DFT results

At the revTPSS level, SrCo2ZrO6 (P4/mmm, tetragonal) (remark: doubtful) shows a mean density of states in a window of roughly ±0.2 eV centred on EF of 0.165 states/eV per atom.
According to revTPSS, Co2CuAl (Pmmm) (on the lattice of Ta2CuAl) has a mean density of states in a window of roughly ±0.2 eV centred on EF of 0.982 states/eV per atom, an electron spin polarization in an energy window around EF of -56.90 % and a maximum spin magnetic moment on a single atom of 1.584 Bohr magnetons.
At the r2SCAN+rVV10 level, Ti2SiTe6 (C2/m, monoclinic) shows a mean density of states in a window of roughly ±0.2 eV centred on EF of 0.402 states/eV per atom.
At the GGA-PBE level, RhAl (P3m1) shows a mean density of states in a window of roughly ±0.2 eV centred on EF of 0.704 states/eV per atom and an average Fermi velocity of 4.599 10⁵ m/s.